- (1-11) triclinic C20H24N2O14Rb2 surface (space group #2), terminated by H (out of HO2) over O (out of HO), a half-occupied layer of H, HO, H (out of HO), 2 O (out of HO2) and H, from the bulk band edges: hybrid DFT (HSE06) valence band maximum below the vacuum level 6.52 eV
- Sn2TeSe3 (space group Pm), (20-1) surface, ending in Sn over Se, Se, Sn and Te, from the bulk band edges: hybrid DFT (HSE06) valence band maximum below the vacuum level 5.45 eV
- InSiO3 (space group P-31m), (10-10) surface, ending in 2 O over Si, from the bulk band edges: DFT (r2SCAN) valence band maximum below the vacuum level 7.78 eV
- (111) orthorhombic Bi2O6Se surface (space group #68), terminated by O over 2 Bi, from the bulk band edges: DFT (r2SCAN) valence band maximum below the vacuum level 6.42 eV
- CsNO3 (space group P31), (11-20) surface, ending in 2 O over O and Cs3N2O, from the bulk band edges: DFT (r2SCAN) valence band maximum below the vacuum level 6.26 eV
- (001) monoclinic C7H14AgF3O3S4Si surface (space group #4), terminated by H over a half-occupied layer of H, H, C and 2 H, from the bulk band edges: r²SCAN+rVV10 valence band maximum below the vacuum level 4.81 eV
- (001) chalcopyrite GaInP2 surface (space group #122), terminated by a half-occupied layer of InGa over 2 P, from the bulk band edges: DFT (r2SCAN) valence band maximum below the vacuum level 4.64 eV
- (110) orthorhombic CuBa2F6 surface (space group #64), terminated by F over Ba, from the bulk band edges: hybrid DFT (HSE06) valence band maximum below the vacuum level 6.93 eV
- (001) tetragonal CuAg2AsS4 surface (space group #82), terminated by Ag (out of AgCu) over 2 S, from the bulk band edges: hybrid DFT (HSE06) valence band maximum below the vacuum level 5.52 eV
- (101) tetragonal hafnium zirconate surface (space group #109), terminated by 2 O over 2 O and Hf3Zr, from the bulk band edges: hybrid DFT (HSE06) valence band maximum below the vacuum level 8.23 eV
- (100) monoclinic Sr2CoP2O8 surface (space group #14), terminated by SrO over O, from the bulk band edges: r²SCAN+U valence band maximum below the vacuum level 5.59 eV
- (010) orthorhombic Sn2Ca3Sr surface (space group #26), terminated by Ca over Sn, from the bulk band edges: DFT (r2SCAN) valence band maximum below the vacuum level 2.90 eV